orthorhombic RbNaCoMnSe₃ in P2₁2₁2₁, orthorhombic
functional: r2SCAN
net magnetization: 0.00 μB per atom

orthorhombic Sr₂Sc₂O₅ in Pnma, orthorhombic
functional: r2SCAN
formation enthalpy: -3.29 eV/atom

Y3FeC in Cmcm
functional: PBEsol
shear modulus: 26 GPa
elastic modulus: 70 GPa

monoclinic Hf₂NiGe in P2₁/m, monoclinic
functional: r2SCAN
shear modulus: 78 GPa
elastic modulus: 201 GPa

monoclinic Nd₂Zr₃N₃ in P2/c, monoclinic
functional: PET-OMat, harmonic, on a structure that the potential relaxed and DFT didn't
lowest Γ-point optical phonon frequency from a machine-learned potential (negative if imaginary): -7 cm^-1
ML-potential frequency of the top Gamma-point phonon excluding the LO shift: 501 cm^-1
lowest phonon frequency at cell-doubling wavevectors from a machine-learning potential (negative if imaginary): -22 cm^-1
frequency of the most unstable phonon mode with a machine-learned interatomic potential (negative, or 0 if all modes are stable): -22 cm^-1
MLIP maximum phonon frequency: 501 cm^-1

monoclinic Li₂InAlTe₄ in Pc, monoclinic
functional: HSE06
calculated E_g^dir: 2.72 eV

monoclinic Cu₂Ni₂O₅ in P2/m, monoclinic
functional: r²SCAN+U
V/N: 9.5 Å³/atom

cubic Ti₃Se in Pm3̄n, cubic
functional: r2SCAN
V/N: 15.7 Å³/atom

orthorhombic Ca₂La₃Ge₅ in Cmcm, orthorhombic
functional: r2SCAN
crystal density: 5.46 g/cm³
formation energy with respect to competing phases: 38 meV atom⁻¹
cohesive energy E_c: 4.39 eV/atom
total density of states (TDOS) at E_F: 0.40 per eV per atom

orthorhombic CuMnTeO₆ in Pna2₁, orthorhombic
functional: HSE06
average altermagnetic spin splitting (HSE06): 0.015 eV

K2LiSb3O9 in C2/c
functional: HSE06
calculated band-gap energy: 3.24 eV

triclinic Ag₂WO₄ in P1, triclinic
functional: HSE06
net magnetization: 0.00 μB per atom

WFe in Pm-3m
functional: the calculation of magnetocrystalline anisotropy (cubic symmetry alone, to second order)
self-consistent r2SCAN magnetocrystalline anisotropy constant K: 0.00 MJ/m³
magnetocrystalline anisotropy energy (MAE) per magnetic atom from self-consistent r²SCAN calculations: 0.000 meV
self-consistent r2SCAN anisotropy field: 0.0 T
(BH)max upper limit (r2SCAN, self-consistent): 0 kJ/m³
κ (magnetic hardness, r2SCAN, self-consistent): 0.00

monoclinic CaC₂As₂ in Pm, monoclinic
functional: r2SCAN
formation enthalpy: -0.48 eV/atom

tetragonal TiTcO₄ in I4₁md, tetragonal
functional: HSE06
calculated E_g^dir: 1.75 eV

orthorhombic Rb₆Hg₃PbSn₂ in Cmcm, orthorhombic
functional: r²SCAN+rVV10
crystal density: 5.56 g/cm³
formation energy with respect to competing phases: 63 meV atom⁻¹
cohesive energy E_c: 1.67 eV/atom
total density of states (TDOS) at E_F: 0.05 per eV per atom

Bi2Cd5O8 in I4/mmm
functional: r2SCAN
V/N: 14.5 Å³/atom

tetragonal Cr₃Mn₂ in I4/mmm, tetragonal
functional: r²SCAN+rVV10
crystal density: 6.81 g/cm³
formation energy with respect to competing phases: 28 meV atom⁻¹
cohesive energy E_c: 3.61 eV/atom
total density of states (TDOS) at E_F: 0.44 per eV per atom

MnPdZn in P4/mmm
functional: r2SCAN
shear modulus: 55 GPa
elastic modulus: 143 GPa

monoclinic VMoC in P2₁/c, monoclinic
functional: r2SCAN
formation enthalpy: -0.38 eV/atom

Cs4SiI3 in I-43m
functional: SCAN
net magnetization: 0.00 μB per atom

paramontroseite VO2 in Pnma, (201) surface
functional: r2SCAN
surface energy γ: 0.65 J/m^2

monoclinic NiZn₂Al in P2₁/m, monoclinic
functional: r2SCAN
formation enthalpy: -0.32 eV/atom

monoclinic YSc₂Ge in P2₁/c, monoclinic
functional: r2SCAN
remark: the magnetic order is undecided
net magnetization: 0.33 μB per atom

Cs3MgInSn3 in P212121
functional: r2SCAN
formation enthalpy: -0.32 eV/atom

orthorhombic V₃B₄ in Immm, orthorhombic
functional: r2SCAN
crystal density: 5.51 g/cm³
formation energy with respect to competing phases: 6 meV atom⁻¹
cohesive energy E_c: 6.42 eV/atom
total density of states (TDOS) at E_F: 0.38 per eV per atom
lab value: density = 5.5 g/cm³ (given as specific gravity)

tetragonal KBaRuH₆ in I4̄m2, tetragonal
functional: r2SCAN
remark: the magnetic order is undecided
net magnetization: 0.11 μB per atom

monoclinic YW₂O₆ in C2/m, monoclinic
functional: r²SCAN+U
bulk modulus K: 148 GPa

double perovskite Cs₂AgInBr₆
functional: HSEsol
formation enthalpy: -1.30 eV/atom

Au2(SO3)Se3 in Pmma
functional: r²SCAN+rVV10
net magnetization: 0.00 μB per atom

cubic Ti₃CrC in Pm3̄m, cubic
functional: r2SCAN
largest atom-resolved magnetic moment: 3.66 μB
J_s: 0.53 T
absolute DOS spin polarization at E_F: 8 %
energetic preference for ferromagnetism over the lowest-lying alternative ordering: 35 meV per magnetic atom

orthorhombic Lu₃Be₂Si₃ in Cmcm, orthorhombic
functional: r2SCAN
largest atom-resolved magnetic moment: 0.14 μB
J_s: 0.08 T
absolute DOS spin polarization at E_F: 18 %
energetic preference for ferromagnetism over the lowest-lying alternative ordering: 9 meV per magnetic atom